compound & space group & system & method & remark & result \\
\hline
CrSc$_{2}$H$_{6}$ & Fm$\bar{3}$m & (1 1 1) face, 3.7 Å thin film & HISS & - & theoretical VBM–CBM gap 1.7 eV \\
MoTiSi & Pnma & (0 0 1) face, 16.1 Å thin film & HISS & - & density of states within about 0.2 eV of the Fermi energy 0.438 states/eV per atom \\
AgMnTiS4 & Imma & neutral Mn interstitial, 28-atom cell & AM05 & - & density of states within about 0.4 eV of the Fermi energy 0.518 states/eV per atom; spin polarization near the Fermi level -10.37 %; cell spin magnetic moment 3.786 μ_B; maximum local spin moment 3.663 μ_B \\
VMgO$_{3}$ & Cmcm & Ga substitutional on Mg (Ga$_\text{Mg}$), sublattice concentration 1/6 & DFT (r2SCAN) & - & energy of substitution 3.6 eV \\
Al$_{4}$Pd$_{2}$RuLa & R$\bar{3}$m & - & DFT-LDA & - & density of states within about 0.4 eV of the Fermi energy 0.436 states/eV per atom \\
AgTa$_{2}$F$_{12}$ & P$\bar{1}$ & two-dimensional crystal, 1L & HSE06+D3(BJ) & doubtful: it includes the strain energy of another functional's geometry & formation enthalpy -2.8 eV atom⁻¹ \\
Mo3VTeSSe6 & Pm & - & DFT-LDA & - & density of states within about 0.4 eV of the Fermi energy 0.380 states/eV per atom \\
La3Rh2PtSn3 & P-62m & (10-10) surface, 12.9 Å film & DFT (PBEsol) & - & surface energy σ 1.2 J/m^2 \\
W$_{2}$NbTaC$_{3}$ & R3m & B substitutional on C (B$_\text{C}$) (site 3 of 3), sublattice concentration 1/12 & DFT (r2SCAN) & - & energy of substitution -0.3 eV \\
SnTiBa$_{2}$O$_{6}$ & Fm$\bar{3}$m & neutral Ti self-interstitial (Ti$_\text{i}$), supercell size: 40 atoms & DFT (PBEsol) & doubtful: the moment doesn't fit the electron count, so bands are partly filled on this k-mesh & cell spin magnetic moment 0.593 μ_B; maximum local spin moment 0.397 μ_B \\
LiH$_{2}$N & - & two-dimensional crystal & DFT-LDA & - & IP 4.6 eV \\
PtFe$_{2}$Mn & I4/mmm & (1 0 0) face, 7.2 Å thin film & DFT (PBEsol) & not the ground state & mean nearest-neighbour distance 2.473 Å; slab thickness between the outermost nuclei 5.544 Å; minimum distance between any two atoms 2.422 Å \\
MgFr$_{2}$S$_{2}$ & Ibam & Te substitutional on S (Te$_\text{S}$), sublattice concentration 1/12 & LAK & doubtful: it includes the strain energy of another functional's geometry & energy of substitution 1.0 eV \\
Mo$_{4}$S$_{7}$Te & P3m1 & - & r²SCAN+D3(BJ) & - & theoretical energy separation between the highest filled and lowest empty states 0.055 eV \\
HgP2 & P43212 & Sb substituting for P (next to 2 P), 1 in 32 & hybrid DFT (HSE06) & - & energy of substitution 0.6 eV \\
Mn2AlSi & P4/mmm & (110) surface, 8.1 Å film & DFT (r2SCAN) & - & density of states within about 0.2 eV of the Fermi energy 0.603 states/eV per atom; spin polarization near the Fermi level -36.38 %; maximum local spin moment 2.998 μ_B \\